Simulation summary

r2SCAN run on TbNiAl2 (Cmcm) finished: plasma frequency along the a axis = 4.7 eV, Drude plasma frequency along b = 3.8 eV, ωp (E ∥ c) = 3.1 eV
r2SCAN run on MgRh4SiZn2 (#123) finished: intraband plasma frequency Ωp = 5.7 eV, Fermi velocity vF (rms) = 0.78 ×10⁶ m/s, Fermi-level density of states g(EF) summed over spin = 0.28 per eV per atom, λep = 0.13, electron–phonon transport coupling constant λtr = 0.14, λtr-weighted median phonon energy = 18 meV
r2SCAN run on AsPtSr (#194) finished: intraband plasma frequency Ωp = 4.8 eV, Fermi velocity vF (rms) = 0.57 ×10⁶ m/s, Fermi-level density of states g(EF) summed over spin = 0.64 per eV per atom, λep = 0.80, electron–phonon transport coupling constant λtr = 0.97, λtr-weighted median phonon energy = 8.6 meV
r2SCAN run on LaNi2ScSi2 (#164) finished: plasma frequency along the a axis = 4.0 eV, ωp (E ∥ c) = 3.4 eV
PBEsol+SOC run on BiMgPd (#216) finished: intraband plasma frequency Ωp = 5.1 eV, Fermi velocity vF (rms) = 0.78 ×10⁶ m/s, ħω_ln = 11 meV, α²F(ω)/ω-weighted RMS phonon energy = 14 meV, λ⟨ω²⟩ = 62 meV², λ-weighted median phonon energy = 11 meV
r2SCAN run on CGaV2 (#194) finished: plasma frequency along the a axis = 4.5 eV, ωp (E ∥ c) = 2.8 eV
r2SCAN run on Ga2Sc (#74) finished: intraband plasma frequency Ωp = 4.4 eV, Fermi velocity vF (rms) = 0.49 ×10⁶ m/s, Fermi-level density of states g(EF) summed over spin = 0.54 per eV per atom, λep = 0.42, electron–phonon transport coupling constant λtr = 0.46, λtr-weighted median phonon energy = 18 meV
r2SCAN run on LaAu3In4 (P4/mmm) finished: plasma frequency along the a axis = 6.1 eV, ωp (E ∥ c) = 3.8 eV
PBEsol+SOC run on AsSiTa (#129) finished: intraband plasma frequency Ωp = 2.2 eV, Fermi velocity vF (rms) = 0.34 ×10⁶ m/s, ħω_ln = 20 meV, α²F(ω)/ω-weighted RMS phonon energy = 26 meV, λ⟨ω²⟩ = 150 meV², λ-weighted median phonon energy = 23 meV
PBEsol run on Ba2NiOsO6 (Fm-3m) finished: majority-spin plasma energy = 1.6 eV, majority-spin density of states at the Fermi level = 0.67 per eV per atom, majority-spin electron–phonon coupling constant λ = 0.59, transport EPC parameter in the majority spin channel = 0.63, minority-spin plasma energy = 1.2 eV, minority-spin electronic density of states N_↓(EF) = 0.094 per eV per atom
r2SCAN run on ErNi2P2 (#139) finished: plasma frequency along the a axis = 4.1 eV, ωp (E ∥ c) = 4.7 eV
r2SCAN run on AuGaZr (#187) finished: intraband plasma frequency Ωp = 2.3 eV, Fermi velocity vF (rms) = 0.30 ×10⁶ m/s, ħω_ln = 13 meV, α²F(ω)/ω-weighted RMS phonon energy = 15 meV, λ⟨ω²⟩ = 71 meV², λ-weighted median phonon energy = 12 meV
r2SCAN run on AsCo2PPd2 (#99) finished: intraband plasma frequency Ωp = 2.5 eV, Fermi velocity vF (rms) = 0.40 ×10⁶ m/s, ħω_ln = 14 meV, α²F(ω)/ω-weighted RMS phonon energy = 20 meV, λ⟨ω²⟩ = 62 meV², λ-weighted median phonon energy = 14 meV
r2SCAN run on N8NbTi7 (#225) finished: intraband plasma frequency Ωp = 7.0 eV, Fermi velocity vF (rms) = 0.67 ×10⁶ m/s, ħω_ln = 28 meV, α²F(ω)/ω-weighted RMS phonon energy = 36 meV, λ⟨ω²⟩ = 1300 meV², λ-weighted median phonon energy = 24 meV
r2SCAN run on InMg14Zn (#123) finished: intraband plasma frequency Ωp = 7.3 eV, Fermi velocity vF (rms) = 1.06 ×10⁶ m/s, ħω_ln = 16 meV, α²F(ω)/ω-weighted RMS phonon energy = 20 meV, λ⟨ω²⟩ = 140 meV², λ-weighted median phonon energy = 18 meV
PBEsol run on B4Ru4Y (#142) finished: intraband plasma frequency Ωp = 2.3 eV, Fermi velocity vF (rms) = 0.16 ×10⁶ m/s, ħω_ln = 24 meV, α²F(ω)/ω-weighted RMS phonon energy = 36 meV, λ⟨ω²⟩ = 880 meV², λ-weighted median phonon energy = 22 meV